Computed values

| compound | space group | system | theory | average Si–O bond length over 4 bonds to the defect Si [Å] |
|---|---|---|---|---|
| ordered Hf0.5Zr0.5O2 | Pc, monoclinic | Al-Si pair (Al_Hf–Si_Hf), polar orthorhombic phase, alternating Hf and Zr (001) layers, charge state -1, C1 symmetry | RPBE at r2SCAN's lattice | 1.672 |